DFT results

r2SCAN gives Na2MgPb (No. 194) (remark: may be too low, without LO-TO splitting) a max. phonon frequency of 244 1/cm. r2SCAN predicts that half-Heusler LuPtSb (remark: may be too low, without LO-TO splitting) has a max. phonon frequency of 175 1/cm. r2SCAN predicts that Bi2Ru2O7 (No. 227) (remark: has imaginary modes; may be too low, without LO-TO splitting) has a max. phonon frequency of 664 1/cm. r2SCAN predicts that Cs2S2O8 (No. 14) has a max. phonon frequency of 1324 1/cm, a frequency of the highest longitudinal optical (LO) mode at the Γ point of 1323 1/cm, an average phonon frequency of 442 1/cm, a Debye temperature from the mean phonon frequency of 848 K, a widest phononic band gap of 213 1/cm and a vibrational zero-point energy of 82.2 meV per atom. r2SCAN gives Mg3MoN3 (Cmcm) (remark: may be too low, without LO-TO splitting) a max. phonon frequency of 828 1/cm. r2SCAN gives ordered In1.5Al0.5O3 (No. 148) a max. phonon frequency of 693 1/cm, an average phonon frequency of 364 1/cm, a Debye temperature from the mean phonon frequency of 699 K, a widest phononic band gap of 33 1/cm, a vibrational zero-point energy of 67.7 meV per atom and a c_v at 298 K of 0.405 J/(g K). r2SCAN predicts that CoSn (No. 191) has a max. phonon frequency of 286 1/cm, an average phonon frequency of 160 1/cm, a Debye temperature from the mean phonon frequency of 306 K, a widest phononic band gap of 0 1/cm, a vibrational zero-point energy of 29.7 meV per atom and a c_v at 298 K of 0.266 J/(g K). r²SCAN+U predicts that LiFeSe4O10 (Pnc2) has a max. phonon frequency of 906 1/cm, an average phonon frequency of 355 1/cm, a Debye temperature from the mean phonon frequency of 680 K, a widest phononic band gap of 101 1/cm, a vibrational zero-point energy of 65.9 meV per atom and a c_v at 298 K of 0.568 J/(g K). r2SCAN predicts that TmPdSn (P-62m) has a max. phonon frequency of 201 1/cm, an average phonon frequency of 113 1/cm, a Debye temperature from the mean phonon frequency of 216 K, a widest phononic band gap of 18 1/cm, a vibrational zero-point energy of 20.9 meV per atom and a c_v at 298 K of 0.185 J/(g K). r²SCAN+rVV10 predicts that SrIn2S4 (No. 66) has a max. phonon frequency of 373 1/cm, an average phonon frequency of 184 1/cm, a Debye temperature from the mean phonon frequency of 352 K, a widest phononic band gap of 0 1/cm, a vibrational zero-point energy of 34.2 meV per atom and a c_v at 298 K of 0.361 J/(g K). r2SCAN predicts that ordered AlAs0.5P0.5 (No. 115) has a max. phonon frequency of 462 1/cm, a frequency of the highest longitudinal optical (LO) mode at the Γ point of 462 1/cm, an average phonon frequency of 273 1/cm, a Debye temperature from the mean phonon frequency of 524 K, a widest phononic band gap of 48 1/cm and a vibrational zero-point energy of 50.8 meV per atom. r2SCAN predicts that MnTiVSe4 (No. 8) (remark: may be too low, without LO-TO splitting) has a max. phonon frequency of 319 1/cm. r²SCAN+U predicts that Ba2CoSi2O7 (No. 15) has a max. phonon frequency of 1043 1/cm, a frequency of the highest longitudinal optical (LO) mode at the Γ point of 1039 1/cm, an average phonon frequency of 402 1/cm, a Debye temperature from the mean phonon frequency of 771 K, a widest phononic band gap of 168 1/cm and a vibrational zero-point energy of 74.7 meV per atom. r2SCAN predicts that Sr2Ga2SiO7 (No. 4) has a max. phonon frequency of 1034 1/cm, a frequency of the highest longitudinal optical (LO) mode at the Γ point of 1032 1/cm, an average phonon frequency of 384 1/cm, a Debye temperature from the mean phonon frequency of 737 K, a widest phononic band gap of 105 1/cm and a vibrational zero-point energy of 71.5 meV per atom. r²SCAN+rVV10 gives ZnGaAlTe4 (No. 82) a max. phonon frequency of 330 1/cm, a frequency of the highest longitudinal optical (LO) mode at the Γ point of 327 1/cm, an average phonon frequency of 144 1/cm, a Debye temperature from the mean phonon frequency of 277 K, a widest phononic band gap of 52 1/cm and a vibrational zero-point energy of 26.8 meV per atom. r²SCAN+rVV10 gives SnBr2 (No. 176) a max. phonon frequency of 182 1/cm, an average phonon frequency of 88 1/cm, a Debye temperature from the mean phonon frequency of 169 K, a widest phononic band gap of 0 1/cm, a vibrational zero-point energy of 16.4 meV per atom and a c_v at 298 K of 0.264 J/(g K). r2SCAN gives O3-type NaCrS2 (R-3m) a max. phonon frequency of 362 1/cm, a frequency of the highest longitudinal optical (LO) mode at the Γ point of 358 1/cm, an average phonon frequency of 226 1/cm, a Debye temperature from the mean phonon frequency of 434 K, a widest phononic band gap of 0 1/cm and a vibrational zero-point energy of 42.1 meV per atom. r²SCAN+rVV10 gives MgHg2S3 (No. 36) a max. phonon frequency of 379 1/cm, a frequency of the highest longitudinal optical (LO) mode at the Γ point of 379 1/cm, an average phonon frequency of 182 1/cm, a Debye temperature from the mean phonon frequency of 349 K, a widest phononic band gap of 38 1/cm and a vibrational zero-point energy of 33.8 meV per atom. r²SCAN+U predicts that Ga2CrSbO8 (No. 65) has a max. phonon frequency of 837 1/cm, an average phonon frequency of 402 1/cm, a Debye temperature from the mean phonon frequency of 771 K, a widest phononic band gap of 54 1/cm, a vibrational zero-point energy of 74.8 meV per atom and a c_v at 298 K of 0.491 J/(g K). Measurements on GeO2 (amorphous) find a Debye temperature of 309 K (low-temperature limit). r2SCAN gives alpha-PbO2-type GeO2 (No. 60) a max. phonon frequency of 823 1/cm, an average phonon frequency of 456 1/cm, a Debye temperature from the mean phonon frequency of 875 K, a widest phononic band gap of 14 1/cm, a vibrational zero-point energy of 84.8 meV per atom and a c_v at 298 K of 0.481 J/(g K). r²SCAN+U gives BaSr2FeO5 (No. 71) (remark: has imaginary modes; may be too low, without LO-TO splitting) a max. phonon frequency of 539 1/cm. r²SCAN+U gives MnIn2SnO6 (No. 146) a max. phonon frequency of 640 1/cm, a frequency of the highest longitudinal optical (LO) mode at the Γ point of 632 1/cm, an average phonon frequency of 332 1/cm, a Debye temperature from the mean phonon frequency of 637 K, a widest phononic band gap of 22 1/cm and a vibrational zero-point energy of 61.7 meV per atom. r²SCAN+rVV10 predicts that Sc2Se3 (No. 11) has a max. phonon frequency of 319 1/cm, a frequency of the highest longitudinal optical (LO) mode at the Γ point of 318 1/cm, an average phonon frequency of 168 1/cm, a Debye temperature from the mean phonon frequency of 322 K, a widest phononic band gap of 0 1/cm and a vibrational zero-point energy of 31.2 meV per atom. r²SCAN+U predicts that BiMn(AsO4)2 (No. 119) (remark: has imaginary modes; may be too low, without LO-TO splitting) has a max. phonon frequency of 854 1/cm. In the lab, CuInS2 (I-42d) shows a Debye temperature of 273 K (roquesite, extrapolated to 0 K). r2SCAN gives roquesite (CuInS2) a max. phonon frequency of 339 1/cm, a frequency of the highest longitudinal optical (LO) mode at the Γ point of 339 1/cm, an average phonon frequency of 190 1/cm, a Debye temperature from the mean phonon frequency of 364 K, a widest phononic band gap of 77 1/cm and a vibrational zero-point energy of 35.3 meV per atom. Measurements on PbSe (Fm-3m) find a zone-centre LO phonon of 133 cm⁻¹ (NaCl type, 300 K) and a Debye temperature of 138 K (200 K, calorimetric). r²SCAN+rVV10 gives rock salt PbSe a max. phonon frequency of 156 1/cm, a frequency of the highest longitudinal optical (LO) mode at the Γ point of 148 1/cm, an average phonon frequency of 82 1/cm, a Debye temperature from the mean phonon frequency of 158 K, a widest phononic band gap of 0 1/cm and a vibrational zero-point energy of 15.3 meV per atom. r²SCAN+rVV10 gives RbGdS2 (No. 166) a max. phonon frequency of 285 1/cm, a frequency of the highest longitudinal optical (LO) mode at the Γ point of 283 1/cm, an average phonon frequency of 156 1/cm, a Debye temperature from the mean phonon frequency of 299 K, a widest phononic band gap of 29 1/cm and a vibrational zero-point energy of 28.9 meV per atom. r²SCAN+rVV10 predicts that Cu2MnGeTe4 (No. 121) (remark: may be too low, without LO-TO splitting) has a max. phonon frequency of 229 1/cm. r²SCAN+rVV10 gives C4H6ClLiO6 (No. 2) a max. phonon frequency of 3177 1/cm, an average phonon frequency of 980 1/cm, a Debye temperature from the mean phonon frequency of 1880 K, a widest phononic band gap of 1309 1/cm, a vibrational zero-point energy of 182.3 meV per atom and a c_v at 298 K of 1.01 J/(g K). r2SCAN gives ZnTa2O6 (No. 60) a max. phonon frequency of 890 1/cm, an average phonon frequency of 362 1/cm, a Debye temperature from the mean phonon frequency of 695 K, a widest phononic band gap of 15 1/cm, a vibrational zero-point energy of 67.4 meV per atom and a c_v at 298 K of 0.325 J/(g K). r2SCAN predicts that TiRuIrAl (No. 216) has a max. phonon frequency of 428 1/cm, a frequency of the highest longitudinal optical (LO) mode at the Γ point of 347 1/cm, an average phonon frequency of 235 1/cm, a Debye temperature from the mean phonon frequency of 450 K, a widest phononic band gap of 20 1/cm and a vibrational zero-point energy of 43.7 meV per atom. r2SCAN gives Zr2CS MAX phase a max. phonon frequency of 571 1/cm, an average phonon frequency of 303 1/cm, a Debye temperature from the mean phonon frequency of 580 K, a widest phononic band gap of 161 1/cm, a vibrational zero-point energy of 56.3 meV per atom and a c_v at 298 K of 0.363 J/(g K).